Computed values

| formula | case | method | center–ligand internuclear distance R(Os–H) [Å] | H–Os–H interatomic angle [deg] |
|---|---|---|---|---|
| gaseous OsH2⁺ | quartet, cation of: osmium dihydride | ωB97X-D3(BJ) | 1.621 | 38 |